First-principles data

According to DFT (r2SCAN), YMgGa6 in P4/mmm has an average Bader charge of Y of 1.50 e, an average Bader charge of Mg of 1.61 e and an average Bader charge of Ga of -0.52 e.
According to r2SCAN+U+rVV10, Ag2PbMnBr8 in P2/m has an average Bader charge of Ag of 0.62 e, an average Bader charge of Pb of 1.21 e, an average Bader charge of Mn of 1.36 e and an average Bader charge of Br of -0.48 e.
At the DFT (r2SCAN) level, Sc<sub>2</sub>Hf<sub>2</sub>Zr<sub>5</sub> in C2/m, monoclinic shows an average Bader charge of Sc of 1.11 e, an average Bader charge of Hf of -0.32 e and an average Bader charge of Zr of -0.32 e.
At the DFT (r2SCAN) level, Ta<sub>5</sub>Nb<sub>4</sub>Fe in P4/mmm, tetragonal shows an average Bader charge of Ta of 0.07 e, an average Bader charge of Nb of 0.10 e and an average Bader charge of Fe of -0.74 e.
According to DFT (r2SCAN), distrontium iridium tetroxide in I4/mmm, tetragonal has an average Bader charge of Sr of 1.60 e, an average Bader charge of Ir of 1.78 e and an average Bader charge of O of -1.24 e.
According to DFT (r2SCAN), Ca6MnN5 in P63/mcm has an average Bader charge of Ca of 1.42 e, an average Bader charge of Mn of 0.78 e and an average Bader charge of N of -1.86 e.
According to DFT (r2SCAN), Cr<sub>4</sub>ZnGaC<sub>2</sub> in P-6m2, hexagonal has an average Bader charge of Cr of 1.02 e, an average Bader charge of Zn of -0.42 e, an average Bader charge of Ga of -0.47 e and an average Bader charge of C of -1.60 e.
At the DFT (r2SCAN) level, Hf<sub>5</sub>AuSb<sub>3</sub> in P6<sub>3</sub>/mcm, hexagonal shows an average Bader charge of Hf of 1.20 e, an average Bader charge of Au of -1.47 e and an average Bader charge of Sb of -1.52 e.